{"formula": "orthorhombic RhPt₂MgO₆", "sg": "Cmmm", "xc": "r²SCAN", "field gradient Vzz (Mg) [×10²¹ V/m²]": 2.35, "field gradient's asymmetry (Mg)": 0.35, "quadrupole coupling size (Mg) [MHz]": 11.3, "highest NQR line (Mg) [MHz]": 3.32, "field gradient Vzz (Rh) [×10²¹ V/m²]": 6.81, "field gradient's asymmetry (Rh)": 0.48}
{"formula": "tetragonal ordered Mg₀.₅Zn₀.₅Ni", "sg": "P4/mmm", "xc": "r²SCAN", "field gradient Vzz (Mg) [×10²¹ V/m²]": -0.61, "field gradient's asymmetry (Mg)": 0.00, "quadrupole coupling size (Mg) [MHz]": 2.96, "highest NQR line (Mg) [MHz]": 0.888, "field gradient Vzz (Ni) [×10²¹ V/m²]": 1.94, "field gradient's asymmetry (Ni)": 0.67}
{"formula": "monoclinic K₃VMo₃O₁₃·2H₂O", "sg": "C2/m", "xc": "r²SCAN", "field gradient Vzz (V) [×10²¹ V/m²]": -3.80, "field gradient's asymmetry (V)": 0.12, "quadrupole coupling size (V) [MHz]": 4.77, "highest NQR line (V) [MHz]": 1.02}
{"formula": "Sr4CrRe2O12", "sg": "R-3m", "xc": "r2SCAN+U", "field gradient Vzz (Cr) [×10²¹ V/m²]": -0.02, "field gradient Vzz (Re) [×10²¹ V/m²]": 1.94, "field gradient's asymmetry (Re)": 0.00, "quadrupole coupling size (Re) [MHz]": 91.1, "highest NQR line (Re) [MHz]": 27.3}
{"formula": "BiSc4TeSe2", "sg": "P2/m", "xc": "r²SCAN", "field gradient Vzz (Bi) [×10²¹ V/m²]": -3.69, "field gradient's asymmetry (Bi)": 0.77, "quadrupole coupling size (Bi) [MHz]": 37.7, "highest NQR line (Bi) [MHz]": 5.97, "field gradient Vzz (Te) [×10²¹ V/m²]": 5.06, "field gradient's asymmetry (Te)": 0.10}
{"formula": "rhombohedral Cu₂PdBa", "sg": "R3m", "xc": "r²SCAN", "field gradient Vzz (Ba) [×10²¹ V/m²]": -15.0, "field gradient's asymmetry (Ba)": 0.00, "quadrupole coupling size (Ba) [MHz]": 85.5, "highest NQR line (Ba) [MHz]": 42.7, "field gradient Vzz (Pd) [×10²¹ V/m²]": 11.3, "field gradient's asymmetry (Pd)": 0.00}
{"formula": "orthorhombic In₂ZrMg", "sg": "Cmmm", "xc": "r²SCAN", "field gradient Vzz (Mg) [×10²¹ V/m²]": -1.30, "field gradient's asymmetry (Mg)": 0.08, "quadrupole coupling size (Mg) [MHz]": 6.25, "highest NQR line (Mg) [MHz]": 1.87, "field gradient Vzz (Zr) [×10²¹ V/m²]": -6.78, "field gradient's asymmetry (Zr)": 0.18}
{"formula": "monoclinic WMnBiO₆", "sg": "Cc", "xc": "r2SCAN+U", "field gradient Vzz (Bi) [×10²¹ V/m²]": -16.0, "field gradient's asymmetry (Bi)": 0.34, "quadrupole coupling size (Bi) [MHz]": 164, "highest NQR line (Bi) [MHz]": 27.0, "field gradient Vzz (Mn) [×10²¹ V/m²]": -3.42, "field gradient's asymmetry (Mn)": 0.65}
{"formula": "monoclinic Y₆Sb₂As₃Te", "sg": "C2/m", "xc": "r2SCAN+rVV10", "field gradient Vzz (Sb) [×10²¹ V/m²]": -0.74, "field gradient's asymmetry (Sb)": 0.83, "quadrupole coupling size (Sb) [MHz]": 9.66, "highest NQR line (Sb) [MHz]": 2.63, "field gradient Vzz (Te) [×10²¹ V/m²]": 2.91, "field gradient's asymmetry (Te)": 0.90}
{"formula": "YMnTeO6", "sg": "C2/c", "xc": "r2SCAN+U", "field gradient Vzz (Y) [×10²¹ V/m²]": -6.09, "field gradient's asymmetry (Y)": 0.26, "field gradient Vzz (Mn) [×10²¹ V/m²]": -5.41, "field gradient's asymmetry (Mn)": 0.39, "quadrupole coupling size (Mn) [MHz]": 43.1, "highest NQR line (Mn) [MHz]": 12.6}
{"formula": "triclinic SnAu₂BaSe₃S", "sg": "P1", "xc": "r2SCAN+rVV10", "field gradient Vzz (S) [×10²¹ V/m²]": -11.7, "field gradient's asymmetry (S)": 0.78, "quadrupole coupling size (S) [MHz]": 19.7, "highest NQR line (S) [MHz]": 10.8}
{"formula": "orthorhombic Ni₃As₂O₈", "xc": "r2SCAN+U", "field gradient Vzz (As) [×10²¹ V/m²]": 6.04, "field gradient's asymmetry (As)": 0.25, "quadrupole coupling size (As) [MHz]": 45.4, "highest NQR line (As) [MHz]": 22.9}
{"formula": "Y4SiTe3", "sg": "P2/c", "xc": "r2SCAN+rVV10", "field gradient Vzz (Si) [×10²¹ V/m²]": 0.39, "field gradient's asymmetry (Si)": 0.28}
{"formula": "rhombohedral VZr₃F₁₅", "sg": "R3̄c", "xc": "r2SCAN+U", "field gradient Vzz (Zr) [×10²¹ V/m²]": -3.45, "field gradient's asymmetry (Zr)": 0.22, "quadrupole coupling size (Zr) [MHz]": 14.7, "highest NQR line (Zr) [MHz]": 4.36, "field gradient Vzz (V) [×10²¹ V/m²]": 8.20, "field gradient's asymmetry (V)": 0.00}
{"formula": "hexagonal Ga₂Pd₄YCa", "sg": "P6̄m2", "xc": "r²SCAN", "field gradient Vzz (Ca) [×10²¹ V/m²]": -2.49, "field gradient's asymmetry (Ca)": 0.00, "quadrupole coupling size (Ca) [MHz]": 2.46, "highest NQR line (Ca) [MHz]": 0.527, "field gradient Vzz (Y) [×10²¹ V/m²]": -5.21, "field gradient's asymmetry (Y)": 0.00}
{"formula": "monoclinic Pd₈VMg₂", "sg": "C2/m", "xc": "r²SCAN", "field gradient Vzz (Mg) [×10²¹ V/m²]": -0.42, "field gradient's asymmetry (Mg)": 0.28, "quadrupole coupling size (Mg) [MHz]": 2.03, "highest NQR line (Mg) [MHz]": 0.599, "field gradient Vzz (V) [×10²¹ V/m²]": 1.56, "field gradient's asymmetry (V)": 0.67}
{"formula": "Cu2InAlTe4", "sg": "I-42m", "xc": "r2SCAN+rVV10", "field gradient Vzz (Te) [×10²¹ V/m²]": -22.9, "field gradient's asymmetry (Te)": 0.75}
{"formula": "monoclinic Sn₂In₈Zn", "sg": "C2/m", "xc": "r²SCAN", "field gradient Vzz (Zn) [×10²¹ V/m²]": 3.73, "field gradient's asymmetry (Zn)": 0.57, "quadrupole coupling size (Zn) [MHz]": 11.0, "highest NQR line (Zn) [MHz]": 3.13, "field gradient Vzz (Sn) [×10²¹ V/m²]": 5.57, "field gradient's asymmetry (Sn)": 0.71}
{"formula": "Cs2GeH4", "sg": "P21/m", "xc": "r2SCAN+rVV10", "field gradient Vzz (Ge) [×10²¹ V/m²]": -14.6, "field gradient's asymmetry (Ge)": 0.30, "quadrupole coupling size (Ge) [MHz]": 69.0, "highest NQR line (Ge) [MHz]": 11.4}
{"formula": "rhombohedral TcCsF₆", "sg": "R3̄m", "xc": "r²SCAN", "field gradient Vzz (Cs) [×10²¹ V/m²]": 4.00, "field gradient's asymmetry (Cs)": 0.08, "quadrupole coupling size (Cs) [MHz]": 0.332, "highest NQR line (Cs) [MHz]": 0.071, "field gradient Vzz (Tc) [×10²¹ V/m²]": 19.3, "field gradient's asymmetry (Tc)": 0.27}
{"formula": "tetragonal Zn₄Rh₂Ni", "sg": "I4/mmm", "xc": "r²SCAN", "field gradient Vzz (Ni) [×10²¹ V/m²]": 0.06, "field gradient's asymmetry (Ni)": 0.00, "quadrupole coupling size (Ni) [MHz]": 0.227, "highest NQR line (Ni) [MHz]": 0.113, "field gradient Vzz (Rh) [×10²¹ V/m²]": -3.06, "field gradient's asymmetry (Rh)": 0.96}
{"formula": "orthorhombic RhPt₂CuO₆", "sg": "Cmmm", "xc": "r2SCAN+U", "field gradient Vzz (Cu) [×10²¹ V/m²]": -16.6, "field gradient's asymmetry (Cu)": 0.13, "quadrupole coupling size (Cu) [MHz]": 88.4, "highest NQR line (Cu) [MHz]": 44.3}
{"formula": "K2BaSb2O7", "sg": "I4/mmm", "xc": "r²SCAN", "field gradient Vzz (K) [×10²¹ V/m²]": 0.65, "field gradient's asymmetry (K)": 0.00, "quadrupole coupling size (K) [MHz]": 0.951, "highest NQR line (K) [MHz]": 0.475, "field gradient Vzz (Ba) [×10²¹ V/m²]": -1.72, "field gradient's asymmetry (Ba)": 0.00}
{"formula": "rhombohedral PaMnRa₃S₆", "sg": "R3̄c", "xc": "r2SCAN+rVV10", "field gradient Vzz (S) [×10²¹ V/m²]": 1.77, "field gradient's asymmetry (S)": 0.20, "quadrupole coupling size (S) [MHz]": 2.97, "highest NQR line (S) [MHz]": 1.50}